GeAsSe (space group Pnna), substitutional B impurity at the Se site (B_Se), best-case growth conditions for incorporation, μ_B = -0.23 eV and μ_Se = -0.5 eV with the elemental standard states as zero / r2SCAN+rVV10 with HSE06 band edges (remark: not checked against measurements) / defect formation energy of the +3 charge state for EF at the valence band edge: 2.33 eV / defect formation energy of the +2 charge state for EF at the valence band edge: 2.55 eV / defect formation energy of the +1 charge state for EF at the valence band edge: 1.91 eV
magnesium cadmium telluride (Mg₃CdTe₄) (space group P-43m), substitutional Pd impurity at the Cd site (Pd_Cd), ordered alloy, under the most favorable growth conditions for the defect, Δμ_Pd = -0.45 eV and Δμ_Cd = -0.74 eV relative to the elemental phases / r2SCAN+rVV10 with HSE06 band edges (remark: not checked against measurements) / defect formation energy of the +2 charge state for EF at the valence band edge: 1.55 eV / defect formation energy of the +1 charge state for EF at the valence band edge: 1.35 eV / defect formation energy of the 0 charge state for EF at the valence band edge: 1.90 eV / defect formation energy of the -1 charge state for EF at the valence band edge: 3.33 eV / defect formation energy of the -2 charge state for EF at the valence band edge: 5.74 eV / defect formation energy E^f for a mid-gap Fermi level: 1.90 eV
indium aluminum nitride (InAl₇N₈) (space group Cm), substitutional Sr impurity at the In site (Sr_In), ordered alloy, chemical potentials vs. elemental references: -2.06 eV (Sr), 0 eV (In) / r2SCAN with HSE06 band edges + a polaron self-interaction correction (remark: not checked against measurements) / defect formation energy of the 0 charge state for EF at the valence band edge: 4.53 eV
fluorite calcium fluoride, substitutional Re impurity at the Ca site (Re_Ca), best-case growth conditions for incorporation, μ_Re = 0 eV and μ_Ca = -6.83 eV with the elemental standard states as zero / r2SCAN with HSE06 band edges (remark: the defect may not keep this charge in a larger cell; an unsure finite-size correction; not checked against measurements) / defect formation energy of the -5 charge state for EF at the valence band edge: 47.47 eV
gallium aluminum arsenide (Ga₇AlAs₈) (space group F-43m), substitutional Sc impurity at the Al site (Sc_Al), ordered alloy, under the most favorable growth conditions for the defect, Δμ_Sc = -3.19 eV and Δμ_Al = -1.25 eV relative to the elemental phases / r2SCAN with HSE06 band edges (remark: not checked against measurements) / defect formation energy of the 0 charge state for EF at the valence band edge: 1.64 eV / defect formation energy E^f for a mid-gap Fermi level: 1.64 eV
zinc-blende ZnSe (space group F-43m), Re on Zn's site, with chemical potentials relative to the elements of 0 eV for Re and 0 eV for Zn / r2SCAN with HSE06 band edges (remark: the defect may not keep this charge in a larger cell; an unsure finite-size correction; not checked against measurements) / defect formation energy of the +4 charge state for EF at the valence band edge: 3.30 eV
gallium aluminum antimonide (GaAlSb₂) (space group P-4m2), substitutional Hf impurity at the Al site (Hf_Al), ordered alloy, under the most favorable growth conditions for the defect, Δμ_Hf = -1.19 eV and Δμ_Al = -0.26 eV relative to the elemental phases / r2SCAN+rVV10 with HSE06 band edges (remark: not checked against measurements) / defect formation energy of the +1 charge state for EF at the valence band edge: 1.76 eV / defect formation energy of the 0 charge state for EF at the valence band edge: 2.59 eV / defect formation energy of the -2 charge state for EF at the valence band edge: 5.74 eV / defect formation energy E^f for a mid-gap Fermi level: 2.31 eV
zircon (ZrSiO₄), substitutional Au impurity at the Zr site (Au_Zr), best-case growth conditions for incorporation, μ_Au = 0 eV and μ_Zr = -9.29 eV with the elemental standard states as zero / r2SCAN with HSE06 band edges (remark: not checked against measurements) / defect formation energy of the +3 charge state for EF at the valence band edge: 4.33 eV / defect formation energy of the +2 charge state for EF at the valence band edge: 4.74 eV / defect formation energy of the +1 charge state for EF at the valence band edge: 4.79 eV / defect formation energy of the 0 charge state for EF at the valence band edge: 5.72 eV / defect formation energy of the -1 charge state for EF at the valence band edge: 7.56 eV / defect formation energy of the -2 charge state for EF at the valence band edge: 10.40 eV
trigonal tellurium, Pt in an interstitial position (Ptᵢ), best-case growth conditions for incorporation, μ_Pt = -1.28 eV with the elemental standard state as zero / r2SCAN+rVV10 with HSE06 band edges (remark: an unsure finite-size correction; a lower state may be missing; not checked against measurements) / defect formation energy of the 0 charge state for EF at the valence band edge: 1.85 eV / defect formation energy E^f for a mid-gap Fermi level: 1.85 eV
α-alumina, substitutional Br impurity at the O site (Br_O), μi = μi(pure element) for every species / HSE (remark: a lower state may be missing; not checked against measurements) / defect formation energy of the -1 charge state for EF at the valence band edge: 20.02 eV
magnesium aluminate spinel, substitutional S impurity at the O site (S_O), best-case growth conditions for incorporation, μ_S = 0 eV and μ_O = -2.89 eV with the elemental standard states as zero / r2SCAN with HSE06 band edges (remark: not checked against measurements) / defect formation energy of the +2 charge state for EF at the valence band edge: -0.63 eV / defect formation energy of the +1 charge state for EF at the valence band edge: 0.74 eV / defect formation energy of the 0 charge state for EF at the valence band edge: 2.48 eV / defect formation energy E^f for a mid-gap Fermi level: 2.48 eV
orthorhombic lead zirconate, substitutional Cr impurity at the Pb site (Cr_Pb), Wyckoff 4g site, 4 O neighbours at a mean 2.50 Å, under the growth conditions most favourable to it, Δμ_Cr = -2.4 eV, Δμ_Pb = 0 eV / r2SCAN with HSE06 band edges (remark: a lower state may be missing; not checked against measurements) / defect formation energy of the -4 charge state for EF at the valence band edge: 17.22 eV
Zn4SeS3 (space group P-43m), interstitial As, an ordered alloy, in the growth that favours it most, with chemical potentials relative to the elements of 0 eV for As / r2SCAN with HSE06 band edges (remark: a lower state may be missing; the guest may have taken a host atom's site; an unsure finite-size correction; not checked against measurements) / defect formation energy of the +3 charge state for EF at the valence band edge: 1.27 eV
stibnite antimony trisulfide (space group Pnma), substitutional As impurity at the S site (As_S), Wyckoff position 4c, 3-fold coordinated by Sb, mean distance 2.72 Å, elemental reservoirs / HSE (remark: an unsure finite-size correction; not checked against measurements) / defect formation energy of the +5 charge state for EF at the valence band edge: -1.98 eV
1T-hafnium disulfide, substitutional K impurity at the Hf site (K_Hf), best-case growth conditions for incorporation, μ_K = -2.61 eV and μ_Hf = -5.1 eV with the elemental standard states as zero / r2SCAN+rVV10 with HSE06 band edges (remark: not converged with the cell's size; not checked against measurements) / defect formation energy of the 0 charge state for EF at the valence band edge: 4.10 eV
silicon carbodiimide nitride (Si₂CN₄) (space group Aea2), substitutional Cr impurity at the Si site (Cr_Si), Δμ_Cr = -1.75 eV, Δμ_Si = -2.98 eV, relative to the elemental phases / r2SCAN with HSE06 band edges (remark: the host itself is unstable; the chemical potentials are unsure; not checked against measurements) / defect formation energy of the +2 charge state for EF at the valence band edge: 0.30 eV / defect formation energy of the +1 charge state for EF at the valence band edge: 0.44 eV / defect formation energy of the 0 charge state for EF at the valence band edge: 1.57 eV / defect formation energy of the -1 charge state for EF at the valence band edge: 4.54 eV / defect formation energy of the -2 charge state for EF at the valence band edge: 9.12 eV / defect formation energy E^f for a mid-gap Fermi level: 1.57 eV
cubic lanthanum oxide, Ar in an interstitial position (Arᵢ), best-case growth conditions for incorporation, μ_Ar = 0 eV with the elemental standard state as zero / r2SCAN with HSE06 band edges (remark: a lower state may be missing; the guest may have taken a host atom's site; not checked against measurements) / defect formation energy of the +2 charge state for EF at the valence band edge: 2.17 eV
ScAl7N8 (space group Cm), Br on N's site, an ordered alloy, on the 2a site with 4 Al neighbours at a mean 1.94 Å, with the pure elements as reservoirs / HSE (remark: not converged with the cell's size; not checked against measurements) / defect formation energy of the -1 charge state for EF at the valence band edge: 13.24 eV
B-Ta2O5 (space group C2/c), As on O's site, on the 8f site with 2 Ta neighbours at a mean 1.92 Å, with the pure elements as reservoirs / HSE (remark: an unsure finite-size correction; not checked against measurements) / defect formation energy of the +7 charge state for EF at the valence band edge: -13.04 eV
indium aluminum phosphide (InAlP₂) (space group P-4m2), Ag in an interstitial position (Agᵢ), best-case growth conditions for incorporation, μ_Ag = 0 eV with the elemental standard state as zero / r2SCAN with HSE06 band edges (remark: a lower state may be missing; the defect may not keep this charge in a larger cell; not checked against measurements) / defect formation energy of the +2 charge state for EF at the valence band edge: 1.60 eV
Aurivillius-phase SrBi2Ta2O9 (space group Cmc21), Ir on Bi's site, in the growth that favours it most, with chemical potentials relative to the elements of 0 eV for Ir and -1.24 eV for Bi / r2SCAN with HSE06 band edges (remark: not checked against measurements) / defect formation energy of the +5 charge state for EF at the valence band edge: -4.35 eV / defect formation energy of the +4 charge state for EF at the valence band edge: -3.71 eV / defect formation energy of the +3 charge state for EF at the valence band edge: -2.64 eV / defect formation energy of the +2 charge state for EF at the valence band edge: -1.23 eV / defect formation energy of the +1 charge state for EF at the valence band edge: 0.41 eV / defect formation energy of the 0 charge state for EF at the valence band edge: 2.40 eV
BiSbTe3 (space group P2/m), Zn on Bi's site, an ordered alloy, in the growth that favours it most, with chemical potentials relative to the elements of -1.07 eV for Zn and -0.67 eV for Bi / r2SCAN+rVV10 with HSE06 band edges + a hydrogenic model with r2SCAN's band mass (remark: an unsure finite-size correction; not checked against measurements) / defect formation energy of the 0 charge state for EF at the valence band edge: 0.68 eV
PZT 50/50 (Pb₂ZrTiO₆) (space group R3m), substitutional Rh impurity at the Zr site (Rh_Zr), best-case growth conditions for incorporation, μ_Rh = -0.62 eV and μ_Zr = -8.84 eV with the elemental standard states as zero / r2SCAN with HSE06 band edges (remark: not checked against measurements) / defect formation energy of the +2 charge state for EF at the valence band edge: -1.05 eV / defect formation energy of the +1 charge state for EF at the valence band edge: -0.35 eV / defect formation energy of the 0 charge state for EF at the valence band edge: 0.62 eV / defect formation energy of the -1 charge state for EF at the valence band edge: 1.81 eV / defect formation energy of the -2 charge state for EF at the valence band edge: 4.86 eV / defect formation energy of the -3 charge state for EF at the valence band edge: 7.79 eV
wurtzite zinc oxide (space group P6₃mc), substitutional P impurity at the O site (P_O), μi = μi(pure element) for every species / HSE (remark: not checked against measurements) / defect formation energy of the +3 charge state for EF at the valence band edge: 0.55 eV / defect formation energy of the 0 charge state for EF at the valence band edge: 5.44 eV / defect formation energy of the -1 charge state for EF at the valence band edge: 7.18 eV